First-principles data

Compound, Space group, System, Method, Remark, Result
ZrSe3 (zirconium triselenide), -, "2D sheet, under an in-plane biaxial strain of -0.8%", DFT-PBEsol, -, electron affinity 5.05 eV
Au4 P4 Pb1 Sn1, Amm2, (001) in-plane biaxial strain of -0.75%, DFT (r2SCAN), doubtful, density of states at the Fermi level 0.313 states/eV per atom